Calculated properties

Calculations on a Si vacancy near the 4H-SiC/nitrided SiO₂ interface, polar faces (1.3 Å into the 4H-SiC from interface 2, the C face, (000-1), of 4H-SiC against nitrided SiO2, at a site bonded to 2 C + 2 N) with r2SCAN (remark: one site in one model; the defect moves or rebonds away from this site; includes a wider rearrangement of the stack; not converged with the cell's size; the same calculation in HSE06 missed its lab check) yield a +2/0 CTL referenced to the 4H-SiC VBM of 1.10 eV.